HSE06 predicts that BaSrLa₂Cu₂S₆ (Amm2) has a calculated VBM–CBM gap of 2.34 eV.
r2SCAN gives a neutral Ge monovacancy in Li₂CaGe (Fm3̄m) (64-atom simulation cell, with respect to the elemental phases) a formation enthalpy of 4.52 eV.
r2SCAN predicts that a neutral Ir-on-Zn antisite in Y2Ir3Zn (R-3m) (24-atom cell) has an electronic DOS in a window of about ±0.4 eV centered on the Fermi energy of 0.633 states/eV per atom.
r2SCAN gives neutral Rh on the Al site (14-fold site) in Rh₃Ni₃Cu₂Al₈ (P4/mmm) (32-atom simulation cell, with respect to the elemental phases) a formation enthalpy of 1.41 eV.
HSE06 gives a substitutional Cl impurity at the O site (next to 1 Hf and 1 Zr) in Ba₃Hf₂ZrO₉ (P3̄m1) (site fraction 1/18) (remark: doubtful: it includes the strain energy of another functional's geometry) a substitution energy of 4.72 eV.
HISS predicts that a substitutional Ag impurity at the Rh site in Y₃IrRhPtZn₃ (P3) (site fraction 1/6) has an electronic DOS in a window of about ±0.4 eV centered on the Fermi energy of 0.447 states/eV per atom.
HSE06 predicts that a slab model of the (112̄0) surface of GdCuO₂ (thickness: approx. 7 Å, indexing: ordered cell, substitution: Co for outermost Gd) has an ionization potential (IP) of 5.78 eV.
r2SCAN gives a substitutional Pt impurity at the Li site (site 1 of 3) in Li₇TaO₆ (R3) (site fraction 1/28) a total spin magnetic moment of the cell of 1 μ_B and a largest on-site spin moment of 0.560 μ_B.
r2SCAN gives a substitutional Ni impurity at the Mn site in V₃Mn₂Fe (P4/mmm) (site fraction 1/8) (remark: doubtful) a spin polarisation in the vicinity of the Fermi level of 7.16 %, a total spin magnetic moment of the cell of 3.134 μ_B and a largest on-site spin moment of 2.936 μ_B.
r2SCAN predicts that ScZr₂ZnN (P4/mmm) has a lattice parameter a of 4.438 angstrom and a c of 4.357 angstrom.
LDA predicts that a (1 0 1)-oriented Ca₄AlSn₃ surface (I4/mcm) (d_slab = 8.0 Å) has a vacuum work function of 3.43 eV.
PET-OMAD-S (machine-learned potential) predicts that Sc4GaAlN2 (P-6m2) has a Hill shear modulus of 69.09 GPa, a Young's modulus E in the Hill approximation of 169.4 GPa, an elastic stiffness coefficient c11 of 198.7 GPa, an elastic stiffness coefficient c12 of 66.00 GPa, an elastic stiffness coefficient c13 of 48.26 GPa and an elastic stiffness coefficient c33 of 205.7 GPa.